First-principles data

Task: estimate the r2SCAN+rVV10 result for orthorhombic CsNdHgSe$_3$ (Cmcm, orthorhombic).
Answer: E$_{form}$ -1.46 eV atom⁻¹

Task: estimate the r2SCAN result for the tetragonal MnIrO$_4$(100) surface (I4$_1$md, tetragonal).
Answer: surface formation energy 1.42 J/m²

Task: estimate the r2SCAN result for cubic YMgNi$_4$ (F-43m, cubic).
Answer: calculated bandgap energy 0.00 eV

Q: What does HSE06+D3 give for trigonal zinc thioaluminate (P-3m1, trigonal)?
A: The E$_{form}$ is -1.04 eV atom⁻¹.

Task: estimate the r2SCAN result for Ruddlesden-Popper BaLa$_2$Fe$_2$O$_7$.
Answer: compression modulus 159 GPa

Task: estimate the r2SCAN+rVV10 result for monoclinic Cd$_2$BeTe$_3$ (Cc, monoclinic).
Answer: E$_{form}$ -0.48 eV atom⁻¹

Task: estimate the r2SCAN result for monoclinic CaLaCrMoO$_6$ (Pc, monoclinic).
Answer: maximum local magnetic moment 2.25 μ_B, J$_s$ 0.10 T and ferromagnetic stabilization energy relative to the lowest competing magnetic order -93 meV per magnetic atom

Q: What does r2SCAN give for the rhombohedral Y$_2$AgTe(10-14) surface (R-3m, rhombohedral)?
A: The work function is 3.41 eV.